Simulation summary

1. monoclinic ordered Ga₀.₅Al₀.₅P₀.₃₇₅As₀.₆₂₅ in No. 6: PW91 average electron effective mass 0.15 m₀